{"compound": "rhombohedral potassium ytterbium diselenide", "space_group": "R-3m", "method": "r2SCAN+rVV10", "imaginary part of the dielectric constant due to interband transitions at 3 eV": 1.2, "imaginary part of the dielectric constant due to interband transitions at 5 eV": 3.9}
{"compound": "PdPt2Ge4", "space_group": "C2/m", "method": "r2SCAN", "imaginary part of the dielectric constant due to interband transitions at 0.5 eV": 43, "imaginary part of the dielectric constant due to interband transitions at 0.75 eV": 45, "imaginary part of the dielectric constant due to interband transitions at 1 eV": 42, "imaginary part of the dielectric constant due to interband transitions at 1.25 eV": 30, "imaginary part of the dielectric constant due to interband transitions at 1.5 eV": 28, "imaginary part of the dielectric constant due to interband transitions at 2 eV": 23}
{"compound": "cubic Rh3La2Sb2", "space_group": "I2_13", "method": "r2SCAN", "imaginary part of the dielectric constant due to interband transitions at 0.5 eV": 50, "imaginary part of the dielectric constant due to interband transitions at 0.75 eV": 40, "imaginary part of the dielectric constant due to interband transitions at 1 eV": 30, "imaginary part of the dielectric constant due to interband transitions at 1.25 eV": 21, "imaginary part of the dielectric constant due to interband transitions at 1.5 eV": 21, "imaginary part of the dielectric constant due to interband transitions at 2 eV": 14}
{"compound": "CaBiO3", "space_group": "R-3", "method": "r2SCAN", "imaginary part of the dielectric constant due to interband transitions at 0.5 eV": 11, "imaginary part of the dielectric constant due to interband transitions at 0.75 eV": 1.4, "imaginary part of the dielectric constant due to interband transitions at 1 eV": 0.59, "imaginary part of the dielectric constant due to interband transitions at 1.25 eV": 0.26, "imaginary part of the dielectric constant due to interband transitions at 1.5 eV": 0.10, "imaginary part of the dielectric constant due to interband transitions at 2 eV": 0.02}
{"compound": "Sr2PtAuIn4", "space_group": "Amm2", "method": "r2SCAN", "imaginary part of the dielectric constant due to interband transitions at 3 eV": 13, "imaginary part of the dielectric constant due to interband transitions at 5 eV": 4.2}
{"compound": "orthorhombic Cu3PdSr4", "space_group": "Pmm2", "method": "r2SCAN", "imaginary part of the dielectric constant due to interband transitions at 3 eV": 5.8, "imaginary part of the dielectric constant due to interband transitions at 5 eV": 2.4}
{"compound": "VW2Cr", "space_group": "Fm-3m", "method": "r2SCAN", "imaginary part of the dielectric constant due to interband transitions at 0.5 eV": 59, "imaginary part of the dielectric constant due to interband transitions at 0.75 eV": 39, "imaginary part of the dielectric constant due to interband transitions at 1 eV": 42, "imaginary part of the dielectric constant due to interband transitions at 1.25 eV": 40, "imaginary part of the dielectric constant due to interband transitions at 1.5 eV": 29, "imaginary part of the dielectric constant due to interband transitions at 2 eV": 27}
{"compound": "orthorhombic ZnNa2Ge", "space_group": "Cmcm", "method": "r2SCAN", "imaginary part of the dielectric constant due to interband transitions at 0.5 eV": 1.8, "imaginary part of the dielectric constant due to interband transitions at 0.75 eV": 2.2, "imaginary part of the dielectric constant due to interband transitions at 1 eV": 3.4, "imaginary part of the dielectric constant due to interband transitions at 1.25 eV": 4.1, "imaginary part of the dielectric constant due to interband transitions at 1.5 eV": 9.6, "imaginary part of the dielectric constant due to interband transitions at 2 eV": 18}
{"compound": "orthorhombic Pd5Mg6Sb", "space_group": "Immm", "method": "r2SCAN", "imaginary part of the dielectric constant due to interband transitions at 3 eV": 7.5, "imaginary part of the dielectric constant due to interband transitions at 5 eV": 4.4}
{"compound": "orthorhombic AlGaPtSc", "space_group": "Cmc2_1", "method": "r2SCAN", "imaginary part of the dielectric constant due to interband transitions at 3 eV": 13, "imaginary part of the dielectric constant due to interband transitions at 5 eV": 9.5}
{"compound": "monoclinic Ag6CuPd2", "space_group": "C2/m", "method": "r2SCAN", "imaginary part of the dielectric constant due to interband transitions at 3 eV": 7.2, "imaginary part of the dielectric constant due to interband transitions at 5 eV": 3.9}
{"compound": "monoclinic Pt2MgCa2", "space_group": "C2/c", "method": "r2SCAN", "imaginary part of the dielectric constant due to interband transitions at 3 eV": 7.4, "imaginary part of the dielectric constant due to interband transitions at 5 eV": 5.0}
{"compound": "Sr3Mn2RhO9", "space_group": "P-3m1", "method": "r2SCAN+U", "imaginary part of the dielectric constant due to interband transitions at 0.5 eV": 4.3, "imaginary part of the dielectric constant due to interband transitions at 0.75 eV": 4.5, "imaginary part of the dielectric constant due to interband transitions at 1 eV": 3.9, "imaginary part of the dielectric constant due to interband transitions at 1.25 eV": 2.9, "imaginary part of the dielectric constant due to interband transitions at 1.5 eV": 4.0, "imaginary part of the dielectric constant due to interband transitions at 2 eV": 7.0}
{"compound": "Hf3Ni12Sn", "space_group": "P4/mmm", "method": "r2SCAN", "imaginary part of the dielectric constant due to interband transitions at 0.5 eV": 19, "imaginary part of the dielectric constant due to interband transitions at 0.75 eV": 21, "imaginary part of the dielectric constant due to interband transitions at 1 eV": 42, "imaginary part of the dielectric constant due to interband transitions at 1.25 eV": 41, "imaginary part of the dielectric constant due to interband transitions at 1.5 eV": 46, "imaginary part of the dielectric constant due to interband transitions at 2 eV": 33}
{"compound": "monoclinic Al3Co", "space_group": "C2/m", "method": "r2SCAN", "imaginary part of the dielectric constant due to interband transitions at 0.5 eV": 33, "imaginary part of the dielectric constant due to interband transitions at 0.75 eV": 25, "imaginary part of the dielectric constant due to interband transitions at 1 eV": 20, "imaginary part of the dielectric constant due to interband transitions at 1.25 eV": 16, "imaginary part of the dielectric constant due to interband transitions at 1.5 eV": 14, "imaginary part of the dielectric constant due to interband transitions at 2 eV": 20}
{"compound": "Ta5Ir4Pd", "space_group": "P4/mmm", "method": "r2SCAN", "imaginary part of the dielectric constant due to interband transitions at 0.5 eV": 67, "imaginary part of the dielectric constant due to interband transitions at 0.75 eV": 39, "imaginary part of the dielectric constant due to interband transitions at 1 eV": 22, "imaginary part of the dielectric constant due to interband transitions at 1.25 eV": 16, "imaginary part of the dielectric constant due to interband transitions at 1.5 eV": 14, "imaginary part of the dielectric constant due to interband transitions at 2 eV": 15}
{"compound": "orthorhombic Pd5IrZr6", "space_group": "Immm", "method": "r2SCAN", "imaginary part of the dielectric constant due to interband transitions at 0.5 eV": 108, "imaginary part of the dielectric constant due to interband transitions at 0.75 eV": 56, "imaginary part of the dielectric constant due to interband transitions at 1 eV": 39, "imaginary part of the dielectric constant due to interband transitions at 1.25 eV": 27, "imaginary part of the dielectric constant due to interband transitions at 1.5 eV": 21, "imaginary part of the dielectric constant due to interband transitions at 2 eV": 11}
{"compound": "tetragonal AlGa8Sc2", "space_group": "P4/mmm", "method": "r2SCAN", "imaginary part of the dielectric constant due to interband transitions at 0.5 eV": 92, "imaginary part of the dielectric constant due to interband transitions at 0.75 eV": 72, "imaginary part of the dielectric constant due to interband transitions at 1 eV": 64, "imaginary part of the dielectric constant due to interband transitions at 1.25 eV": 54, "imaginary part of the dielectric constant due to interband transitions at 1.5 eV": 45, "imaginary part of the dielectric constant due to interband transitions at 2 eV": 36}
{"compound": "hexagonal In6Ag3Sr2", "space_group": "P-62m", "method": "r2SCAN", "imaginary part of the dielectric constant due to interband transitions at 0.5 eV": 46, "imaginary part of the dielectric constant due to interband transitions at 0.75 eV": 71, "imaginary part of the dielectric constant due to interband transitions at 1 eV": 58, "imaginary part of the dielectric constant due to interband transitions at 1.25 eV": 40, "imaginary part of the dielectric constant due to interband transitions at 1.5 eV": 20, "imaginary part of the dielectric constant due to interband transitions at 2 eV": 21}
{"compound": "tetragonal Zn2Au5Sr2", "space_group": "P4/mmm", "method": "r2SCAN", "imaginary part of the dielectric constant due to interband transitions at 3 eV": 4.6, "imaginary part of the dielectric constant due to interband transitions at 5 eV": 4.1}
{"compound": "Sr2Pt4ZnAs3", "space_group": "P-4m2", "method": "r2SCAN", "imaginary part of the dielectric constant due to interband transitions at 3 eV": 7.9, "imaginary part of the dielectric constant due to interband transitions at 5 eV": 5.4}
{"compound": "orthorhombic ZnPtYLa", "space_group": "Amm2", "method": "r2SCAN", "imaginary part of the dielectric constant due to interband transitions at 0.5 eV": 86, "imaginary part of the dielectric constant due to interband transitions at 0.75 eV": 51, "imaginary part of the dielectric constant due to interband transitions at 1 eV": 39, "imaginary part of the dielectric constant due to interband transitions at 1.25 eV": 28, "imaginary part of the dielectric constant due to interband transitions at 1.5 eV": 22, "imaginary part of the dielectric constant due to interband transitions at 2 eV": 11}
{"compound": "monoclinic GaIn3Pt", "space_group": "C2/m", "method": "r2SCAN", "imaginary part of the dielectric constant due to interband transitions at 0.5 eV": 102, "imaginary part of the dielectric constant due to interband transitions at 0.75 eV": 74, "imaginary part of the dielectric constant due to interband transitions at 1 eV": 56, "imaginary part of the dielectric constant due to interband transitions at 1.25 eV": 45, "imaginary part of the dielectric constant due to interband transitions at 1.5 eV": 36, "imaginary part of the dielectric constant due to interband transitions at 2 eV": 26}
{"compound": "Ag5Au5Sn2", "space_group": "C2/m", "method": "r2SCAN", "imaginary part of the dielectric constant due to interband transitions at 0.5 eV": 129, "imaginary part of the dielectric constant due to interband transitions at 0.75 eV": 67, "imaginary part of the dielectric constant due to interband transitions at 1 eV": 41, "imaginary part of the dielectric constant due to interband transitions at 1.25 eV": 29, "imaginary part of the dielectric constant due to interband transitions at 1.5 eV": 21, "imaginary part of the dielectric constant due to interband transitions at 2 eV": 13}